the reaction MoOI* → MoI* + O* on Mo(110) | rev-vdW-DF2 (remark: this method missed its lab check) | activation barrier from the adsorbed reactant 0.39 eV
the reaction chain-C6* → 2 CCC* on Si-terminated C54-TiSi2(111), chain-C6: a chain of bare carbon atoms | r2SCAN+rVV10//rev-vdW-DF2 (remark: the same calculation in rev-vdW-DF2 missed its lab check; the surface itself rearranges; a much lower path may exist) | activation barrier from the adsorbed reactant 1.75 eV
reaction cyclo[C(CHC)CH(O)CHCCCH]* → cyclo[C(CH)CH(O)CHCCCH]* + C* on Ru(10-11) | RPBE//rev-vdW-DF2 | activation barrier from the adsorbed reactant 1.23 eV
surface reaction CH2CC* → CHCC* + H* on the Si-terminated PtSi(011) surface (axes b < a < c) | optB88-vdW//rev-vdW-DF2 (remark: the same calculation in rev-vdW-DF2 missed its lab check; the barrier may be too low, as DFT didn't follow the whole path) | activation barrier from the adsorbed reactant 1.77 eV
reaction Ni(CH2CHCH2)(Cp)* → Ni(CH2CHCH)(Cp)* + H* on Ni(111) | optB88-vdW//rev-vdW-DF2 (remark: the same calculation in rev-vdW-DF2 missed its lab check; the barrier may be too low, as DFT didn't follow the whole path) | activation barrier from the adsorbed reactant 0.55 eV | energy of the transition state relative to the gas-phase reactant -0.48 eV
elementary step AlHF2* + * → AlHF* + F* on Al3Ti(110) with Al termination | RPBE//rev-vdW-DF2 | activation barrier from the adsorbed reactant 0.58 eV | energy of the transition state relative to the gas-phase reactant -0.75 eV
the reaction RhCl(PF3)* → Rh(PF3)* + Cl* on Rh(211) | optB88-vdW//rev-vdW-DF2 (remark: the same calculation in rev-vdW-DF2 missed its lab check) | activation barrier from the adsorbed reactant 0.01 eV
the reaction Ir(EtCp)(chd)* → Ir(EtCp)* + chd* on Ir(111) precovered with 1.2 (EtCp) per nm², 1.61 nm² cell, chd: 1,3-cyclohexadiene | rev-vdW-DF2 (remark: this method missed its lab check on clean surfaces' barriers) | activation barrier from the adsorbed reactant 2.65 eV | energy of the transition state relative to the gas-phase reactant 1.65 eV
hydrogen loss from adsorbed H2O (H2O* → OH* + H*) on the Mo/Si-terminated (110) slab of tetragonal MoSi2 | r2SCAN+rVV10//rev-vdW-DF2 (remark: the same calculation in rev-vdW-DF2 missed its lab check) | activation barrier from the adsorbed reactant 1.10 eV | energy of the transition state relative to the gas-phase reactant 0.30 eV
CH2CHC(ads) → CHCHC(ads) + H(ads) on CoSi(100) with mixed Co/Si termination | r2SCAN+rVV10//rev-vdW-DF2 (remark: the same calculation in rev-vdW-DF2 missed its lab check; the saddle is mainly another motion than the bond's breaking; the slab's lower magnetic state isn't used) | activation barrier from the adsorbed reactant 0.85 eV
CH3CH2CH3* dissociation to CH3CH2CH2* + H* on the (110) face of the γ phase of TiAl, Al-terminated | RPBE//rev-vdW-DF2 (remark: the reactant is unbound in this method, so this means little) | activation barrier from the adsorbed reactant 1.74 eV
surface reaction Ta(NH)I2* → TaI2* + NH* on the N termination of ε-phase TaN(10-11) | rev-vdW-DF2 (remark: this method missed its lab check; the saddle has no imaginary mode on a rigid slab) | activation barrier from the adsorbed reactant 0.93 eV
the reaction SiH2Cl2* → SiH2Cl* + Cl* on Si-terminated TiSi(210) (axes b < c < a) | rev-vdW-DF2 (remark: this method missed its lab check; it probably has a faster way to split) | activation barrier from the adsorbed reactant 0.14 eV | energy of the transition state relative to the gas-phase reactant -1.38 eV
elementary step NHN* → N2* + H* on β-Mo2N(001) (Mo/N termination) | rev-vdW-DF2 (remark: this method missed its lab check) | activation barrier from the adsorbed reactant 0.92 eV
CH3NCH_ads → CH2NCH_ads + H_ads on aluminum-terminated theta-phase CuAl2(001) | optB88-vdW//rev-vdW-DF2 (remark: the same calculation in rev-vdW-DF2 missed its lab check) | activation barrier from the adsorbed reactant 0.86 eV
SiF3N(CH3)2* -> SiF2N(CH3)2* + F* on δ-Ni2Si(100) with Ni termination, in the b < a < c setting | rev-vdW-DF2 (remark: this method missed its lab check) | activation barrier from the adsorbed reactant 0.95 eV | energy of the transition state relative to the gas-phase reactant -0.15 eV
reaction AlH2(acac)* → AlH(acac)* + H* on Al/Co-terminated CoAl(110), acac: acetylacetonate | rev-vdW-DF2 (remark: this method missed its lab check) | activation barrier from the adsorbed reactant 0.02 eV | energy of the transition state relative to the gas-phase reactant -3.47 eV
CHC(ads) → C2(ads) + H(ads) on CoSi2(110) with mixed Co/Si termination | r2SCAN+rVV10//rev-vdW-DF2 (remark: the same calculation in rev-vdW-DF2 missed its lab check) | activation barrier from the adsorbed reactant 1.40 eV
the reaction SiFI2* → SiFI* + I* on Ni/Si-terminated NiSi(111) | r2SCAN+rVV10//rev-vdW-DF2 (remark: the same calculation in rev-vdW-DF2 missed its lab check) | activation barrier from the adsorbed reactant 0.08 eV
aluminum–ligand bond scission Al(N(CH3)2)(C2H5)* → Al(C2H5)* + N(CH3)2* on Al/Sc-terminated Al3Sc(111) | RPBE//rev-vdW-DF2 (remark: the saddle has no imaginary mode on a rigid slab) | activation barrier from the adsorbed reactant 0.56 eV
reaction Hf(N(CH3)2)(NH)* → Hf(N(CH3)2)* + NH* on Hf/N-terminated HfN(100) | RPBE//rev-vdW-DF2 (remark: the program warned about an electronic state) | activation barrier from the adsorbed reactant 2.41 eV
the reaction SiFCH3* → SiCH3* + F* on Si-terminated TaSi2(10-12) | rev-vdW-DF2 (remark: this method missed its lab check; the surface itself rearranges) | activation barrier from the adsorbed reactant 0.22 eV
the reaction Ti(HBr)(NH2)Br2* → Ti(NH2)Br2* + HBr* on N/Ti-terminated TiN(100) | rev-vdW-DF2 (remark: this method missed its lab check; freeing the products takes more than this barrier; only an estimate, as no saddle converged; a reactant or product has no intact minimum) | activation barrier from the adsorbed reactant 0.20 eV
reaction Al(Cp)* → Al* + (Cp)* on Al/Ni-terminated NiAl(110) | optB88-vdW//rev-vdW-DF2 (remark: the same calculation in rev-vdW-DF2 missed its lab check) | activation barrier from the adsorbed reactant 1.68 eV | energy of the transition state relative to the gas-phase reactant -0.61 eV